hexagonal GeO2, substitutional cobalt on the germanium site (Co_Ge) by r2SCAN meta-GGA => no. of unpaired e⁻ (charge +4) 1, no. of unpaired e⁻ (charge +3) 0.0, no. of unpaired e⁻ (charge +1) 4, no. of unpaired e⁻ (charge 0) 5, no. of unpaired e⁻ (charge -1) 4, no. of unpaired e⁻ (charge -2) 3
cubic ordered In0.25Al0.75P [P-43m], substitutional potassium on the indium site (K_In), atomically ordered alloy by r2SCAN meta-GGA (remark: the spin is unsure) => no. of unpaired e⁻ (charge +3) 1, no. of unpaired e⁻ (charge 0) 2, no. of unpaired e⁻ (charge -1) 1, no. of unpaired e⁻ (charge -2) 0.0, μ_K in the PAW sphere at defect charge state q = +3 0.01 μ_B, μ_K in the PAW sphere at defect charge state q = 0 0.08 μ_B
cubic ordered In0.25Al0.75As [P-43m], substitutional niobium on the indium site (Nb_In), atomically ordered alloy by r2SCAN meta-GGA (remark: the spin is unsure) => no. of unpaired e⁻ (charge +2) 0.0, no. of unpaired e⁻ (charge +1) 1, no. of unpaired e⁻ (charge 0) 2, μ_Nb in the PAW sphere at defect charge state q = +1 0.76 μ_B, μ_Nb in the PAW sphere at defect charge state q = 0 1.39 μ_B
orthorhombic ordered Mg0.5Zn0.5O [Pmc21], substitutional silver on the zinc site (Ag_Zn), atomically ordered alloy by r2SCAN meta-GGA (remark: the spin is unsure) => no. of unpaired e⁻ (charge +1) 2, no. of unpaired e⁻ (charge 0) 1, no. of unpaired e⁻ (charge -1) 0.0, μ_Ag in the PAW sphere at defect charge state q = +1 0.54 μ_B, μ_Ag in the PAW sphere at defect charge state q = 0 0.36 μ_B
tetragonal ordered AlSb0.5As0.5 [P-4m2], substitutional titanium on the aluminum site (Ti_Al), atomically ordered alloy by r²SCAN+rVV10 (remark: the spin is unsure) => no. of unpaired e⁻ (charge +1) 0.0, no. of unpaired e⁻ (charge 0) 1, no. of unpaired e⁻ (charge -1) 2, μ_Ti in the PAW sphere at defect charge state q = 0 0.89 μ_B, μ_Ti in the PAW sphere at defect charge state q = -1 1.50 μ_B
2H-MoTe2, substitutional iron on the molybdenum site (Fe_Mo) by r²SCAN+rVV10 => no. of unpaired e⁻ (charge +1) 1, no. of unpaired e⁻ (charge 0) 2, no. of unpaired e⁻ (charge -1) 3, μ_Fe in the PAW sphere at defect charge state q = +1 2.16 μ_B, μ_Fe in the PAW sphere at defect charge state q = 0 2.19 μ_B, μ_Fe in the PAW sphere at defect charge state q = -1 2.32 μ_B
hexagonal La2O3 [P-3m1], substitutional copper on the lanthanum site (Cu_La) by r2SCAN meta-GGA (remark: the spin is unsure) => no. of unpaired e⁻ (charge +4) 2, no. of unpaired e⁻ (charge +3) 1, no. of unpaired e⁻ (charge +2) 0.0, no. of unpaired e⁻ (charge 0) 0.0, no. of unpaired e⁻ (charge -1) 1, no. of unpaired e⁻ (charge -2) 0.0
bixbyite O3Y2, nickel interstitial (Ni_i) by r2SCAN meta-GGA (remark: a lower state may be missing) => no. of unpaired e⁻ (charge -2) 2, μ_Ni in the PAW sphere at defect charge state q = +3 0.83 μ_B, μ_Ni in the PAW sphere at defect charge state q = +2 1.52 μ_B, μ_Ni in the PAW sphere at defect charge state q = +1 0.87 μ_B, μ_Ni in the PAW sphere at defect charge state q = -1 -0.03 μ_B, μ_Ni in the PAW sphere at defect charge state q = -2 -0.03 μ_B
ordered Hf0.5Zr0.5O2 [P21], substitutional scandium on the zirconium site (Sc_Zr), atomically ordered alloy by r2SCAN meta-GGA => no. of unpaired e⁻ (charge +1) 0.0, no. of unpaired e⁻ (charge 0) 1, no. of unpaired e⁻ (charge -1) 0.0
polar orthorhombic HfO2 [Pca21], manganese interstitial (Mn_i) by r2SCAN meta-GGA (remark: a lower state may be missing) => no. of unpaired e⁻ (charge +4) 3, no. of unpaired e⁻ (charge +3) 2, no. of unpaired e⁻ (charge +2) 1, no. of unpaired e⁻ (charge -1) 0.0, no. of unpaired e⁻ (charge -2) 1, no. of unpaired e⁻ (charge -3) 0.0
2H-MoSe2 [P63/mmc], substitutional iridium on the molybdenum site (Ir_Mo) by r²SCAN+rVV10 (remark: the spin is unsure) => no. of unpaired e⁻ (charge +1) 0.0
LiNbO3-type LiO3Ta, gold interstitial (Au_i) by r2SCAN meta-GGA (remark: the spin is unsure; a lower state may be missing; the guest may have taken a host atom's site) => no. of unpaired e⁻ (charge +5) 0.0, no. of unpaired e⁻ (charge +4) 1, no. of unpaired e⁻ (charge +2) 1, no. of unpaired e⁻ (charge +1) 0.0, μ_Au in the PAW sphere at defect charge state q = +4 0.37 μ_B, μ_Au in the PAW sphere at defect charge state q = +2 0.49 μ_B
rhombohedral ordered PbZr0.5Ti0.5O3 [R3m], substitutional aluminum on the titanium site (Al_Ti) by r2SCAN meta-GGA => no. of unpaired e⁻ (charge +1) 0.0
cubic ordered Mg0.125Zn0.875Se [F-43m], substitutional silver on the zinc site (Ag_Zn), alloy with ordered site occupancy, 4b crystallographic site with 4 adjacent selenium atoms, 2.47 Å away on average by r2SCAN meta-GGA => no. of unpaired e⁻ (charge 0) 1, no. of unpaired e⁻ (charge -1) 0.0
monoclinic As2Se3 [P21/c], Bi on Se's site, on the 4e site with 2 As neighbours at a mean 2.45 Å by r²SCAN+rVV10 => no. of unpaired e⁻ (charge +3) 0.0, no. of unpaired e⁻ (charge +2) 1, no. of unpaired e⁻ (charge +1) 0.0, no. of unpaired e⁻ (charge 0) 1, no. of unpaired e⁻ (charge -1) 0.0, μ_Bi in the PAW sphere at defect charge state q = +2 0.12 μ_B
tetragonal ordered In0.5Al0.5P [P-4m2], arsenic interstitial (As_i) by r2SCAN meta-GGA (remark: the spin is unsure; a lower state may be missing) => no. of unpaired e⁻ (charge +3) 0.0, no. of unpaired e⁻ (charge +1) 0.0, no. of unpaired e⁻ (charge 0) 1, no. of unpaired e⁻ (charge -1) 0.0, μ_As in the PAW sphere at defect charge state q = 0 0.18 μ_B